Computed values

Formula, Symmetry, Case, Theory, Remark, Result
Pb2BiNbO6, "P4/mmm, No. 123", -, r²SCAN, -, electronic density of states near the Fermi level (within about 0.2 eV) 0.205 states/eV per atom
Li2VNbSe6, "P4/m, No. 83", -, PBEsol, -, electronic density of states near the Fermi level (within about 0.2 eV) 0.411 states/eV per atom
MnVP2, "P-3m1, No. 164", -, LDA, -, electronic density of states near the Fermi level (within about 0.2 eV) 0.826 states/eV per atom; Fermi-surface average of vF 2.336 10⁵ m/s; near-EF spin polarization 6.05 %; maximum atom-resolved spin moment 1.472 μ_B
PdCu2, P-3m1, -, PBE, -, electronic density of states near the Fermi level (within about 0.2 eV) 0.411 states/eV per atom; Fermi-surface average of vF 7.248 10⁵ m/s
orthorhombic nickel monogermanide, -, applied [001]–[010] shear of +1.12%, PBEsol+SOC, "doubtful: the k-mesh, or the interpolation on it, may be too coarse", electronic density of states near the Fermi level (within about 0.2 eV) 0.303 states/eV per atom
HfZrTiN3, "Imm2, No. 44", -, r²SCAN, -, electronic density of states near the Fermi level (within about 0.2 eV) 0.387 states/eV per atom
TlBi, "Pm-3m, No. 221", 1 GPa, RPBE, -, electronic density of states near the Fermi level (within about 0.2 eV) 0.536 states/eV per atom; Fermi-surface average of vF 11.86 10⁵ m/s
Fe2CoPdNi4, "C2/m, No. 12", uniaxially strained by +0.75% along [010], PBE, -, electronic density of states near the Fermi level (within about 0.2 eV) 0.759 states/eV per atom; near-EF spin polarization -59.63 %; maximum atom-resolved spin moment 2.909 μ_B; strain energy per atom 0.281 meV atom⁻¹; uniaxial stress σ (positive in tension) 1.105 GPa
ScTaAl2, "Pmn2_1, No. 31", "(001) plane strained biaxially by +2%, remaining dimensions unchanged", PBE, -, electronic density of states near the Fermi level (within about 0.2 eV) 0.637 states/eV per atom
α-titanium, "P6_3/mmc, No. 194", applied [0001]–[1-100] shear of +1.8%, PBEsol, -, electronic density of states near the Fermi level (within about 0.2 eV) 1.071 states/eV per atom; Fermi-surface average of vF 2.702 10⁵ m/s; strain energy per atom 0.818 meV atom⁻¹; shear stress τ 0.806 GPa
Ni3Sn2Bi2, Cm, +2% uniaxial strain along [100], PBE, -, electronic density of states near the Fermi level (within about 0.2 eV) 0.519 states/eV per atom; strain energy per atom 2.531 meV atom⁻¹; uniaxial stress σ (positive in tension) 1.875 GPa
Co3Cu2, "P3m1, No. 156", +2% isotropic strain within the (0001) plane, PBE, -, "electronic density of states near the Fermi level (within about 0.2 eV) 0.845 states/eV per atom; near-EF spin polarization -60.35 %; maximum atom-resolved spin moment 1.650 μ_B; average in-plane normal stress (+ tensile, − compressive) 6.666 GPa"
V2CSi, "R-3m, No. 166", +2.25% isotropic strain within the (0001) plane, PBEsol, "doubtful: the average over energy may be far from the value at the Fermi level itself, and can even change the other way", electronic density of states near the Fermi level (within about 0.2 eV) 1.017 states/eV per atom
Nb4Ta2C3, "C2/m, No. 12", -, r²SCAN, -, electronic density of states near the Fermi level (within about 0.2 eV) 0.264 states/eV per atom
CoPdSi2, "P2_1, No. 4", +2% isotropic strain within the (100) plane, PBEsol, -, "electronic density of states near the Fermi level (within about 0.2 eV) 0.429 states/eV per atom; strain energy per atom 7.126 meV atom⁻¹; average in-plane normal stress (+ tensile, − compressive) 4.605 GPa"
ordered Ta0.5Nb0.5C, "P4/mmm, No. 123", uniaxially strained by +1.5% along [110], WC, -, electronic density of states near the Fermi level (within about 0.2 eV) 0.342 states/eV per atom; Fermi-surface average of vF 8.451 10⁵ m/s; strain energy per atom 4.269 meV atom⁻¹; uniaxial stress σ (positive in tension) 8.514 GPa